Calculated properties

r²SCAN+D3(BJ) run on Ag3SbTe4 (space group I-42m, no. 121) finished: enthalpy of formation = 0.0 eV/atom
DFT (PBEsol) run on Pt3Rh (space group Pm-3m, no. 221) finished: average DOS within approximately ±0.2 eV of the Fermi level = 1.794 states/eV per atom, average Fermi velocity = 3.204 10⁵ m/s
HSE03+SOC run on La2OCl (space group R-3m) finished: theoretical electronic band gap = 0.0 eV
HSE06 hybrid DFT run on Ca3MgAg2 (space group P4/mmm) finished: theoretical electronic band gap = 0.0 eV